Simulation summary

With HSE06, we obtain for BaCaZnBi2 (space group Cmc21) a calculated smallest direct gap of 0.485 eV.
Calculations on Sc4PSeS2 (space group P2/m) (+1% biaxial strain in the (100) plane) with GGA-PBEsol yield a density of states within about 0.2 eV of the Fermi level of 0.429 states/eV per atom, an energy relative to the unstrained cell of 1.637 meV/atom and a mean in-plane stress, positive in tension of 1.554 GPa.
With PBEsol+DMFT, we obtain for WVO4 (space group I41md) a largest lasting moment of a d shell in the paramagnet of 0.431 μB, a largest instantaneous moment of a d shell of 1.603 μB and a mass enhancement of the quasiparticles of 1.413.
With HSE06, we obtain for In7Te (space group Fm-3m) (+1.6% axial strain in the [111] direction) a volume of 28.3 Å³/atom.
With GGA-PBEsol, we obtain for Sr2NiTeO6 (space group Immm) (120-degree spiral spin configuration) a net moment of 0.00 μB/atom.
Calculations on CrPt2In (space group P4/mmm) with r²SCAN+SOC yield a largest spin moment on one atom of 3.754 μB and a largest orbital moment on one atom, in size of 0.037 μB.
Calculations on Mn2CoGe (space group P4/mmm) (+3% biaxial strain in (001), no Poisson relaxation) with HSE06 (remark: doubtful: it relaxed to a cell whose proportions differ from the given one's by over 8%) yield a density of states within about 0.2 eV of the Fermi level of 0.255 states/eV per atom, a spin polarisation near the Fermi level of 0.35 %, a largest spin moment on one atom of 4.312 μB, an energy relative to the unstrained cell of 14.10 meV/atom and a mean in-plane stress, positive in tension of 5.185 GPa.
Calculations on Pb3SnS4 (space group C2/c) (-1% uniaxial strain along [001]) with HSE03 yield a calculated band gap of 0.28 eV.
With r²SCAN, we obtain for AgMnSnSe4 (space group Imma) a density of states within about 0.4 eV of the Fermi level of 0.301 states/eV per atom, a spin polarisation near the Fermi level of 68.31 % and a largest spin moment on one atom of 4.078 μB.
With GAM, we obtain for HfPtTe4 (space group C2/m) (remark: doubtful: it includes the strain energy of another functional's geometry) an energy of formation of -0.16 eV/atom.
With HSE06+BSE, we obtain for AgLi2IrH6 (space group P-3m1) (-0.5% (0001) biaxial strain) a binding energy of the lowest direct exciton of 0.510 eV and a refractive index at 589 nm with excitons of 2.195.
Calculations on Ir2Ga5 (space group C2/c) with HSE03 yield a density of states within about 0.4 eV of the Fermi level of 0.147 states/eV per atom.
Calculations on In4Al2P5As (space group P3m1) (-0.8% (0001) biaxial strain) with HSE06 yield a mean electron mass of 0.12 m_e.
With GGA-PBEsol, we obtain for SrBi2TiO6 (space group R3) an onset of strong absorption (10 per μm) of 2.882 eV, a reflectance at 589 nm of 23.34 %, a refractive index at 589 nm of 2.869, an extinction coefficient at 589 nm of 0.000, a refractive index at 193 nm of 1.714 and an extinction coefficient at 193 nm of 1.765.
With GGA-PBEsol, we obtain for Sn2Cu5S7 (space group C2) (+1.2% (100) biaxial strain) a density of states within about 0.4 eV of the Fermi level of 0.361 states/eV per atom, an energy relative to the unstrained cell of 1.454 meV/atom and a mean in-plane stress, positive in tension of 1.093 GPa.
Calculations on TaVCo3Cu (space group R3m) with SOGGA11 yield an energy of formation of -0.03 eV/atom.
With HSE06, we obtain for Nb3Mo13 (space group Amm2) a volume of 15.8 Å³/atom.
Calculations on NaAg2AlF6 (space group Fm-3m) with LDA (remark: doubtful) yield a hole mass (harmonic mean over directions) of 3.550 m_e.
With PBEsol+DMFT, we obtain for CoZn6Pd (space group P4/mmm) (at a pressure of 20 GPa) a largest lasting moment of a d shell in the paramagnet of 0.210 μB, a largest instantaneous moment of a d shell of 1.258 μB and a mass enhancement of the quasiparticles of 1.242.
With GGA-PBEsol, we obtain for Mn6ZnSn (space group Pm) (at 2 GPa) a volume of 12.5 Å³/atom.
With LDA, we obtain for NbSe (space group P-6m2) a density of states within about 0.2 eV of the Fermi level of 0.712 states/eV per atom and a mean Fermi velocity of 4.850 10⁵ m/s.
With PET-MAD-S 1.6 (machine-learned potential), we obtain for HgZn3S3Te (space group R3m) (+0.8% (0001) biaxial strain) an energy relative to the unstrained cell of 0.899 meV/atom and a mean in-plane stress, positive in tension of 0.781 GPa.
With HSE06, we obtain for Sc4SiGeTe2 (space group P2/m) a calculated band gap of 0.00 eV.
With DD-r²SCANH, we obtain for Ga2PN (space group Pmc21) a calculated band gap of 1.19 eV.
Calculations on N (space group Immm) with r²SCAN+D3(BJ) (remark: doubtful) yield a hole mass (harmonic mean over directions) of 5.690 m_e.
With MACE-MPA-0 (machine-learned potential), we obtain for ZrNi2Si5 (space group I4/mmm) a shear modulus (Hill average) of 41.27 GPa, a Young's modulus (Hill average) of 110.2 GPa, an elastic constant C11 of 223.1 GPa, an elastic constant C12 of 141.1 GPa, an elastic constant C13 of 74.26 GPa and an elastic constant C33 of 104.7 GPa.
Calculations on CaTlInPbI6 (space group R3) with GGA-PBEsol yield a volume of 42.9 Å³/atom.
Calculations on h-BN (space group P63/mmc) (-3% (0001) biaxial strain) with GFN1-xTB (tight binding) (remark: doubtful) yield a hole mass (harmonic mean over directions) of 1.180 m_e.
With PBEsol+D3(BJ), we obtain for Na5InF8 (space group I-4) an energy relative to the R-3m structure of -28.49 meV/atom.
Calculations on CsCuBr2I (space group I4/mmm) with r²SCAN (remark: doubtful: the gap is so narrow that the bands may be inverted) yield a hole mass (harmonic mean over directions) of 0.359 m_e.
Calculations on Y4Al5Zn (space group Amm2) with HSEsol yield a density of states within about 0.2 eV of the Fermi level of 0.610 states/eV per atom.
With TM, we obtain for Au7Cu2 (space group P-31m) a density of states within about 0.2 eV of the Fermi level of 0.273 states/eV per atom.